When the reaction N-[C4H8O]* + HfCp2Me2 → N-Hf(C5H5)2Me* + [C4H8O]Me* (HfCp2Me2 = bis(cyclopentadienyl)dimethylhafnium) at a full inhibitor layer of butanal (bound by butanal → C4H8O*; 0.9 per nm²) on amorphous Si₃N₄ surface with 4.3 NH₂ nm⁻² and 4.3 NH nm⁻² (in-plane cell area 1.16 nm²) is calculated with ωB97M-V//r2SCAN+rVV10 (remark: not checked against measurements; a structure isn't fully relaxed; from a constrained structure, not a true saddle; its edge-sharing tetrahedra may be unusually reactive; one patch of a glass that a learned potential made; the slab has a lower form), the apparent activation energy relative to the separated reactants is 3.79 eV and the activation barrier from the adsorbed state is 4.80 eV.

When the reaction HfCp(NMe2)3 → C11H22HfN3* + H* (by C-H scission; HfCp(NMe2)3 = (cyclopentadienyl)tris(dimethylamido)hafnium) at a full inhibitor layer of HCOOH (bound by HCOOH → CHO2* + ½ H2; 7.6 per nm²), less one molecule per cell, on clean Ru(0001) (in-plane cell area 1.57 nm²) is calculated with rev-vdW-DF2//r2SCAN+rVV10 (remark: not checked against measurements; an unconfirmed saddle; the inhibitors move aside, over an unknown barrier), the apparent activation energy relative to the separated reactants is 0.15 eV, the activation barrier from the adsorbed state is 1.04 eV and the ΔETS, inhibited minus uninhibited surface, each at its best site is 2.49 eV.